First-principles data

* InZnIr in Pnma, (112) face: r2SCAN meta-GGA work function 4.36 eV
* HgAg2GeS4 in Pc, neutral Ag vacancy defect: r2SCAN meta-GGA total magnetic moment difference (cell with one vacancy minus perfect cell) 0.00 Bohr magnetons
* La2Te2S in Pnma: evGW0 calculated E_gap 1.04 eV
* In3AuSr in I4mm: r2SCAN meta-GGA shear modulus G 22 GPa, Young modulus 57 GPa
* Zn3HgTe4 in I-42m: HSE06 hybrid DFT calculated E_gap 1.56 eV
* Fe8PdGa7Te8O48 in C2: HSE06 hybrid DFT (remark: the magnetic order is undecided) net magnetization 0.12 Bohr magnetons per atom
* lithium indium selenide (LiInSe2) in Pna2_1, (010) face: r2SCAN+rVV10 IP 6.24 eV
* In5As3Se3 in Pmm2: the study of doping limits (r2SCAN+rVV10, against HSE06's band edges) n-type doping limit (E_CBM − E_F) -0.43 eV, E_pin(p-type) − E_VBM 0.46 eV, lesser of the p-type doping limit above E_V and the n-type doping limit below E_C -0.43 eV
* PrLaS3 in Pnma: HSE06 hybrid DFT (remark: 4f levels left out) calculated smallest direct gap 1.66 eV, calculated E_gap with SO coupling 1.61 eV
* Nb3N2 in Immm: r2SCAN+rVV10 mean atomic volume 12.3 A^3/atom
* ZrCo2B2 in I4/mmm, (116) surface, no spin: r2SCAN meta-GGA surface formation energy 2.80 J m⁻²
* VTl3Se2S2 in Fmm2: r2SCAN+rVV10 shear modulus G 10 GPa, Young modulus 26 GPa